Compound; System; Functional; Remark; Bond strength (BDE, 0 K) [eV]
gas-phase dissociation TiCl3(dmp) → TiCl3 + dmp; dmp: 3-dimethylaminopropyl; B2GP-PLYP-D3(BJ)//ωB97X-D3(BJ); not checked against measurements; 3.01
gas-phase dissociation ScH(OiPr)2 → Sc(OiPr)2 + H; -; PBE0-D3(BJ)//ωB97X-D3(BJ); not checked against measurements; 2.90
gas-phase dissociation La(NH2)(NMe2)2 → La(NH2)(NMe2) + NMe2; -; CCSD(T)//ωB97X-D3(BJ); not checked against measurements; 3.49
the gas-phase dissociation Cu(OH)(iPr-amd) → Cu(OH) + iPr-amd; iPr-amd: N,N'-diisopropylacetamidinato; r2SCAN-D4//ωB97X-D3(BJ); not checked against measurements; 3.08
gas-phase dissociation ScCl2(NMe2) → ScCl(NMe2) + Cl; -; B2GP-PLYP-D3(BJ)//ωB97X-D3(BJ); not checked against measurements; 5.41
gas-phase dissociation Se(tBu)2 → Se(tBu) + tBu; -; B2GP-PLYP-D3(BJ)//ωB97X-D3(BJ); not checked against measurements; 2.34
gas-phase dissociation Ru(vtms)(CO)4 → Ru(vtms)(CO)3 + CO; vtms: vinyltrimethylsilane; ωB97M-V//ωB97X-D3(BJ); not checked against measurements; 1.19
gas-phase dissociation V(NtBu)H3 → V(NtBu)H2 + H; -; PBE0-D3(BJ)//ωB97X-D3(BJ); not checked against measurements; 2.14
gas-phase dissociation NbPhCl4 → NbPhCl3 + Cl; -; ωB97M-V//ωB97X-D3(BJ); not checked against measurements; 2.99
gas-phase dissociation BCpMe2 → BMe2 + Cp; -; PBE0-D3(BJ)//ωB97X-D3(BJ); not checked against measurements; 3.54
isolated WCl5(py) complex splitting into WCl5 and pyridine; py: pyridine; PBE0-D3(BJ)//ωB97X-D3(BJ); not checked against measurements; 1.30
gas-phase dissociation AsCl2(OiPr) → AsCl(OiPr) + Cl; -; r2SCAN-D4//ωB97X-D3(BJ); not checked against measurements; 3.41
gas-phase dissociation ZrCl3(NMe2) → ZrCl2(NMe2) + Cl; -; CCSD(T)//ωB97X-D3(BJ); not checked against measurements; 5.00
gas-phase dissociation Pd(NH2)(acac) → Pd(acac) + NH2; acac: acetylacetonato; PBE0-D3(BJ)//ωB97X-D3(BJ); not checked against measurements; 2.15
gas-phase dissociation SiF3(hmds) → SiF2(hmds) + F; hmds: bis(trimethylsilyl)amido; B2GP-PLYP-D3(BJ)//ωB97X-D3(BJ); not checked against measurements; 6.99
gas-phase dissociation As(SMe)3 → As(SMe)2 + SMe; -; B2GP-PLYP-D3(BJ)//ωB97X-D3(BJ); not checked against measurements; 2.45
gas-phase dissociation V(NtBu)Cl3 → V(NtBu)Cl2 + Cl; -; r2SCAN-D4//ωB97X-D3(BJ); "not checked against measurements; the double hybrid and the other functionals disagree"; 3.82
gas-phase dissociation GeMe3Et → GeMe2Et + CH3; -; CCSD(T)//ωB97X-D3(BJ); not checked against measurements; 3.48
gas-phase dissociation InBr3(SMe2) → InBr3 + Me2S; -; CCSD(T)//ωB97X-D3(BJ); not checked against measurements; 1.09
gas-phase dissociation CuCl(thf) → Cu(thf) + Cl; thf: tetrahydrofuran; CCSD(T)//ωB97X-D3(BJ); not checked against measurements; 4.98
gas-phase dissociation Nb(NtBu)F → NbF + NtBu; -; CCSD(T)//ωB97X-D3(BJ); "not checked against measurements; some of this molecule's thresholds have a large triples correction"; 5.65
the gas-phase dissociation CrCp(NH2) → Cr(NH2) + Cp; -; ωB97M-V//ωB97X-D3(BJ); not checked against measurements; 3.51
gas-phase dissociation SeMe(NHtBu) → SeMe + NHtBu; -; B2GP-PLYP-D3(BJ)//ωB97X-D3(BJ); not checked against measurements; 2.27
MoF5–N(SiMe3)2 bond cleavage in gaseous MoF5[N(SiMe3)2], releasing N(SiMe3)2; hmds: bis(trimethylsilyl)amido; B2GP-PLYP-D3(BJ)//ωB97X-D3(BJ); not checked against measurements; 2.89
gas-phase dissociation SeCl(OSiMe3) → Se(OSiMe3) + Cl; -; ωB97M-V//ωB97X-D3(BJ); not checked against measurements; 2.63
gas-phase dissociation Hf(NMe2)3(OSiH3) → Hf(NMe2)3 + SiH3O; -; ωB97M-V//ωB97X-D3(BJ); not checked against measurements; 6.21
TiCl4(CO) → TiCl4 + CO (gas phase); -; CCSD(T)//ωB97X-D3(BJ); "not checked against measurements; some of this molecule's thresholds have a large triples correction"; -0.01
the gas-phase dissociation SbCl2(NiPr2) → SbCl2 + NiPr2; -; PBE0-D3(BJ)//ωB97X-D3(BJ); not checked against measurements; 2.31
Cr(C2H4)(CO)5 → Cr(C2H4)(CO)4 + CO (gas phase); -; ωB97M-V//ωB97X-D3(BJ); not checked against measurements; 1.32
the gas-phase dissociation NbF4(NHtBu) → NbF4 + NHtBu; -; ωB97M-V//ωB97X-D3(BJ); not checked against measurements; 3.27
gas-phase dissociation SbH(NEtMe)2 → SbH(NEtMe) + NEtMe; -; PBE0-D3(BJ)//ωB97X-D3(BJ); not checked against measurements; 2.01
the gas-phase dissociation CrO2Et2 → CrO2Et + C2H5; -; CCSD(T)//ωB97X-D3(BJ); "not checked against measurements; some of this molecule's thresholds have a large triples correction"; 2.11